Simulation summary

| crystal | symmetry | system | method | remark | formation energy [eV/atom] |
|---|---|---|---|---|---|
| orthorhombic SiGeCO2 | C222_1, no. 20 | - | rSCAN | doubtful: it includes the strain energy of another functional's geometry | -1.2 |
| cubic Ta2NbIr | Fm-3m, no. 225 | - | PBEsol | - | -0.4 |
| tetragonal Sc3InAlN5 | I4mm, no. 107 | - | RPBE | doubtful: it includes the strain energy of another functional's geometry | -1.2 |
| tetragonal ThGeTe | I4/mmm, no. 139 | - | PET-MAD-S 1.6 (machine-learned potential) | - | -1.2 |
| monoclinic ordered SnS0.5Se1.5 | Cm, no. 8 | 2D form, number of layers: 1 | PBEsol+D3 | doubtful: it includes the strain energy of another functional's geometry | -0.3 |
| trigonal TaNbC | P3m1, no. 156 | - | PBE | doubtful: it includes the strain energy of another functional's geometry | -0.6 |
| monoclinic Te2GeO6 | P2_1/c, no. 14 | - | SevenNet-l3i5 (machine-learned potential) | - | -1.2 |
| monoclinic W2MoSi5Ge | C2, no. 5 | - | LAK | doubtful: it includes the strain energy of another functional's geometry | -0.1 |
| rhombohedral PtNiCuAl3 | R3m, no. 160 | - | rSCAN | doubtful: it includes the strain energy of another functional's geometry | -0.4 |
| tetragonal ordered Hf0.5Zr0.5O2 | I4_1/a, no. 88 | - | PBEsol | - | -3.6 |
| LuCuAuIn | F-43m | - | r2SCAN | - | -0.5 |
| monoclinic Hf2ZrSTeSe4 | Cm, no. 8 | - | rev-vdW-DF2 | - | -1.3 |